Calculated properties

AlGaSbBi (I212121) / PBEsol+D3(BJ) (remark: doubtful: it includes the strain energy of another functional's geometry) / enthalpy of mixing ΔH_mix from the I-42d end members Ga2SbBi and Al2SbBi: 4.632 meV/atom